First-principles data

AM05 run on intermetallic TiV2Ru (F-43m, cubic) finished: compression modulus = 219 GPa
DFT (PBEsol) run on indium aluminum sulfide (InAlS2) (Pnma, orthorhombic) finished: volumetric mass density = 3.719 g/cm³, mean distance to the closest neighbouring atom = 2.378 Å, lattice parameter a = 7.689 Å, lattice parameter b = 3.681 Å, cell length c = 13.00 Å, avg. 1NN shell distance (S site) = 2.282 Å
HSE12 run on B3AlP3As (Amm2, orthorhombic), under 1.5 GPa finished: calculated lowest direct bandgap = 1.069 eV
DFT (r2SCAN) run on nickel platinum bromide (NiPtBr6) (R-3, rhombohedral) (remark: not the ground state) finished: lattice parameter a = 6.335 Å, cell length c = 17.20 Å, volumetric mass density = 6.111 g/cm³, mean distance to the closest neighbouring atom = 2.514 Å
hybrid DFT (HSE06) run on Sn2Ge4Se2Te3S (Cm, monoclinic) finished: mean atomic volume = 27 Å³/atom
hybrid DFT (HSE06) run on FePt2Ni (P4/mmm), -0.75% uniaxial strain along [001] finished: mean atomic volume = 14 Å³/atom
PBEsol+D3(BJ) run on CdZnTe2 (P-4m2) finished: formation enthalpy = -0.3 eV/atom
PET-MAD-S 1.6 (machine-learned potential) run on Au2Ag2In3Sn5 (Fmm2) finished: compression modulus = 61 GPa
MEAM (force field) run on NiTi (P21/m), +2.4% shear strain between [100] and [010] (remark: doubtful: it relaxed to a cell whose proportions differ from the given one's by over 8%) finished: lowest zone-center optical phonon frequency (negative if imaginary) = 196.5 cm-1
PET-OMat-S (machine-learned potential) run on CdHgZn2TeSe3 (Cm) finished: mean atomic volume = 28 Å³/atom
hybrid DFT (HSE06) run on Mg5SeTe4 (I-4m2, tetragonal), under biaxial strain of -1% in the (001) plane finished: calculated lowest direct bandgap = 3.063 eV
DFT (r2SCAN) run on Fr2LiTl3Cl6 (Amm2) finished: volumetric mass density = 4.740 g/cm³, mean distance to the closest neighbouring atom = 2.968 Å, lattice parameter a = 6.481 Å, lattice parameter b = 6.641 Å, cell length c = 20.82 Å, avg. 1NN shell distance (Li site) = 2.253 Å